Q: What does transition-state theory on rev-vdW-DF2 on r2SCAN+rVV10 geometries give for one Cl2 molecule in low-density amorphous form of SiO2 (remark: not checked against measurements; the glass is a bond-switching model; uncertain by an order of magnitude or more; a real film may be far more permeable)?
A: The log10 of the permeability coefficient in mol/(m·s·Pa) at infinite dilution and 200 °C, median over 5 simulation cells is -15.5, the log10 of the permeability coefficient in mol/(m·s·Pa) at infinite dilution and 400 °C, median over 5 simulation cells is -15.3 and the log10 of the permeability coefficient in mol/(m·s·Pa) at infinite dilution and 900 °C, median over 5 simulation cells is -15.0.

Q: What does transition-state theory on r2SCAN on r2SCAN+rVV10 geometries give for one triplet O2 molecule in porous organosilicate glass (SiCOH) with two methyl groups to three Si (modelled as Si27C18O45H54) (remark: not checked against measurements; the glass is a bond-switching model; the search can miss sites where the gas takes an electron or reacts; may be far too high, as there is hardly a barrier; uncertain by an order of magnitude or more; a real film may be far more permeable; in some cells the top is approximate, as no saddle converged, or a lower path may be missing)?
A: The log10 of the permeability coefficient in mol/(m·s·Pa) at infinite dilution and 25 °C, median over 5 simulation cells is -12.8, the log10 of the permeability coefficient in mol/(m·s·Pa) at infinite dilution and 200 °C, median over 5 simulation cells is -12.7 and the log10 of the permeability coefficient in mol/(m·s·Pa) at infinite dilution and 400 °C, median over 5 simulation cells is -12.6.

Task: estimate the transition-state theory on r2SCAN+rVV10 result for one Cl2 molecule in Si40O40N18C10H14 model of amorphous SiOCN with 11 at.% hydrogen (migration bottleneck in a single cell, within a ring of 8 Si, 1 C, 2 N and 5 O, nearest atom of the unperturbed glass 2.14 Å from the center, Cl–H the shortest contact at 2.41 Å) (remark: not checked against measurements; the glass is a bond-switching model; for the intact gas, which may also react with the glass; uncertain by an order of magnitude or more; a real film may be far more permeable).
Answer: log10 of that cell's dilute-gas permeability in mol/(m s Pa) at 200 °C -22.5 and log10 of that cell's dilute-gas permeability in mol/(m s Pa) at 400 °C -20.6

Task: estimate the transition-state theory on PBE0-D3(BJ) on r2SCAN+rVV10 geometries result for one CO2 molecule in hydrogenated amorphous silicon carbide (SiC:H) with 42% H (modelled as Si40C44H60) (remark: not checked against measurements; the glass is a bond-switching model; for the intact gas, which may also react with the glass; uncertain by an order of magnitude or more; a real film may be far more permeable; in some cells the barrier is only a lower bound for its path).
Answer: log10 of the permeability coefficient in mol/(m·s·Pa) at infinite dilution and 25 °C, median over 5 simulation cells -44.4, log10 of the permeability coefficient in mol/(m·s·Pa) at infinite dilution and 200 °C, median over 5 simulation cells -33.9 and log10 of the permeability coefficient in mol/(m·s·Pa) at infinite dilution and 400 °C, median over 5 simulation cells -28.5